First-principles data

1. monoclinic MnCdSe2 (Cm), +0.75% [001] uniaxial strain: PET-OMat-S (machine-learned potential) V/N 27.8 Å³ per atom
2. cubic CsO4Cl (F-43m), +1% [110] uniaxial strain: GW (G0W0 from PBE) theoretical Eg 8.52 eV
3. hexagonal Sn2InAg (P-6m2), -2% [11-20] uniaxial strain: DFT-PBEsol V/N 25.3 Å³ per atom
4. rhombohedral InLiTe2 (R-3m): DFT-PBEsol bulk modulus 35 GPa
5. monoclinic Y5LaO9 (Cm), +0.8% (001) biaxial strain: PET-OMAD-S (machine-learned potential) V/N 14.1 Å³ per atom
6. CaZn2P2 (P-3m1), -1% biaxial strain in the (0001) plane: DFT-PBEsol (remark: doubtful) low-frequency dielectric constant 18.8
7. trigonal AlGa2P3 (P3m1), +2% [0001] uniaxial strain: DFT-PBEsol mean lateral strain ε_lat -0.376 %
8. orthorhombic GeSi2 (Imma): GFN1-xTB (tight binding) electron band mass 0.38 m₀